Crystal & Space group & Method & Density of states within about 0.2 eV of the Fermi level [states/eV per atom] & Shear modulus (Hill average) [GPa] & Young's modulus (Hill average) [GPa] & Elastic constant C11 [GPa] & Elastic constant C12 [GPa] & Elastic constant C13 [GPa] \\
\hline
Ba2ZrNbO6 & P4/mmm & PBE & 0.236 & 89.87 & 226.6 & 303.4 & 84.47 & 87.42 \\